DFT results

With PBE, we obtain for hcp scandium a density of states within about 0.2 eV of the Fermi energy of 2.021 states/eV per atom.
With LDA, we obtain for Re1 S3 Se1 Sn1 [P3m1] (under uniaxial strain of -1.2% in the [0001] direction) a density of states within about 0.2 eV of the Fermi energy of 0.500 states/eV per atom.